According to r2SCAN meta-GGA, MnSc2Se4 (Fd-3m) (at 300 K) has a frequency below which heat is carried (50%) of 38 cm-1 and a frequency below which heat is carried (90%) of 105 cm-1. At the r2SCAN+rVV10 level, BiAsO3 (P21/c) shows a mean phonon frequency (Bi) of 99 cm-1, a mean phonon frequency (As) of 247 cm-1 and a mean phonon frequency (O) of 408 cm-1. According to r2SCAN meta-GGA, In4BiAgS8 (R3m) has a mean electronic permittivity of 7.64. According to r2SCAN meta-GGA, Mg4ZnO5 (C2/m) (at 600 K) has a frequency below which heat is carried in 100 nm grains (50%) of 213 cm-1 and a frequency below which heat is carried in 100 nm grains (90%) of 451 cm-1. At the r2SCAN + SOC level, holes in Nb2Be17 (R-3m) (remark: The undoped crystal's own electrons and holes change the coefficient by 10 μV/K or more up to 10²¹ per cm³ at 300 K, up to 10²¹ at 600 K and up to 10²¹ at 900 K, and the second set's often at heavier doping and lower temperature too. Those values hang on the overlap, and on giving electrons and holes the same relaxation time) shows a Seebeck coefficient at 600 K (doping 1e+18 per cm³) of 8 μV/K, a Seebeck coefficient at 600 K (doping 1e+19 per cm³) of 8 μV/K, a Seebeck coefficient at 600 K (doping 1e+20 per cm³) of 8 μV/K and a Seebeck coefficient at 600 K (doping 1e+21 per cm³) of 3 μV/K. According to r2SCAN+rVV10, SnS2C2N2 (P-1) has a mean phonon frequency (Sn) of 92 cm-1, a mean phonon frequency (C) of 749 cm-1, a mean phonon frequency (N) of 544 cm-1 and a mean phonon frequency (S) of 232 cm-1. According to r2SCAN + SOC, free carriers (electrons) in BiPO4 (P21/m) has a Seebeck coefficient at 900 K (doping 1e+18 per cm³) of -800 μV/K, a Seebeck coefficient at 900 K (doping 1e+19 per cm³) of -601 μV/K, a Seebeck coefficient at 900 K (doping 1e+20 per cm³) of -403 μV/K and a Seebeck coefficient at 900 K (doping 1e+21 per cm³) of -205 μV/K. At the r2SCAN meta-GGA level, Cr4InMgSe8 (F-43m) (at a temperature of 600 K) shows a median free path (heat carriers) of 40 nm, a median speed (heat carriers) of 2.3 km/s and a median lifetime (heat carriers) of 15 ps. At the r2SCAN + SOC level, BiIrP (P21/c) (remark: The undoped crystal's own electrons and holes change the coefficient by 10 μV/K or more up to 10¹⁸ per cm³ at 300 K, up to 10¹⁹ at 600 K and up to 10²⁰ at 900 K, and the second set's often at heavier doping and lower temperature too. Those values, of which some even have their sign reversed, hang on the gap, and on giving electrons and holes the same relaxation time. r2SCAN usually makes a gap too narrow. HSE06 gives these bands a gap of 0.44 eV) shows a undoped Seebeck coefficient (300 K) of 56 μV/K, a undoped Seebeck coefficient (600 K) of 22 μV/K and a undoped Seebeck coefficient (900 K) of -5 μV/K. According to r2SCAN meta-GGA, GaZnAsS (R3m) (at a temperature of 300 K) has a median free path (heat carriers) of 200 nm, a median speed (heat carriers) of 2.8 km/s and a median lifetime (heat carriers) of 69 ps. According to r2SCAN meta-GGA, BaTa2O11As2 (R-3m) has a nearest neighbours (As–O) of 1.65 Å, a nearest neighbours (Ta–O) of 1.89 Å and a nearest neighbours (Ba–O) of 2.90 Å. At the r2SCAN meta-GGA level, SnAgLa3S7 (P63) shows an isochoric specific heat at 298 K of 0.320 J/(g K). According to r2SCAN meta-GGA, Sr2CuO2(CO3) (I4/m) has a formation energy of -2.21 eV per atom. At the r2SCAN + SOC level, Pd2BiLiO4 (P4/nmm) (remark: The undoped crystal's own electrons and holes change the coefficient by 10 μV/K or more up to 10¹⁸ per cm³ at 600 K and up to 10¹⁹ at 900 K, and the second set's often at heavier doping and lower temperature too. Those values, of which some even have their sign reversed, hang on the gap, and on giving electrons and holes the same relaxation time. r2SCAN usually makes a gap too narrow. HSE06 gives these bands a gap of 1.66 eV) shows a undoped Seebeck coefficient with scattering by density of states (300 K) of -410 μV/K, a undoped Seebeck coefficient with scattering by density of states (600 K) of -244 μV/K and a undoped Seebeck coefficient with scattering by density of states (900 K) of -196 μV/K. According to r2SCAN + SOC, free carriers (electrons) in Ag2SiSe3 (P21/c) has a Seebeck coefficient at 300 K (doping 1e+18 per cm³) of -272 μV/K, a Seebeck coefficient at 300 K (doping 1e+19 per cm³) of -106 μV/K and a Seebeck coefficient at 300 K (doping 1e+20 per cm³) of -30 μV/K. At the r2SCAN meta-GGA level, Ir3Ba4O10 (Cmce) shows a net spin moment (with spin-orbit coupling) of 0.52 μB per formula unit. According to r2SCAN meta-GGA, BaZnCr2O8 (R-3) (at 600 K) has a frequency below which heat is carried (50%) of 49 cm-1 and a frequency below which heat is carried (90%) of 187 cm-1. According to r2SCAN meta-GGA, Zr2FeNiSb2 (I-42d) (at 600 K) has a frequency below which heat is carried in 100 nm grains (50%) of 107 cm-1 and a frequency below which heat is carried in 100 nm grains (90%) of 174 cm-1. According to r2SCAN+rVV10, 1T'-TaTe2 (C2/m) has a states at Fermi level with spin-orbit coupling of 0.34 per eV per atom. At the r2SCAN meta-GGA level, Hf7Ba2O16 (R-3) (at a temperature of 300 K) shows a lattice thermal conductivity (a) of 3.9 W/(m K), a lattice thermal conductivity (b) of 3.9 W/(m K) and a lattice thermal conductivity (c) of 6.1 W/(m K). At the r2SCAN meta-GGA level, AgCuCdSiS4 (I-4) shows a Frohlich mass (hole) of 0.93 m_e and a Frohlich mass (electron) of 0.21 m_e. According to r2SCAN+rVV10, CrAlS3 (Cmc21) has a net magnetic moment of 0.60 μB per atom. According to r2SCAN and r2SCAN+rVV10, ordered Hg0.5Zn0.5Te (Pmn21) has a static dielectric constant of 14.5. According to r2SCAN meta-GGA, CaAlO4B (Ccc2) (remark: without LO-TO splitting) has a highest zone-center phonon frequency of 1383 cm⁻¹.